Calculated properties

compound & system & method & remark & O 1s binding energy shift without final-state effects, relative to the O average in the defect-free film [eV] & initial-state contribution to the O 1s binding energy shift, referenced to the same atom with no defect present [eV] \\
\hline
a-InGaZnO$_4$ (low density, 4.75 g/cc) & O atom (bonded to 3 In and 1 Zn; 3.67 Å from the defect) at an O vacancy (charge +2; the missing O was bonded to 1 In, 1 Ga and 1 Zn; nearest metals In at 2.4 Å, Zn at 2.5 Å, Ga at 3.0 Å, Ga at 3.4 Å and Zn at 3.8 Å) & DFT (r2SCAN) & not checked against measurements; a learned potential made the glass; includes a lasting rearrangement of the glass; without the cell's charged background, about 0.2 eV higher per unit of positive charge; with the core hole its sign may differ & -0.12 & -0.12 \\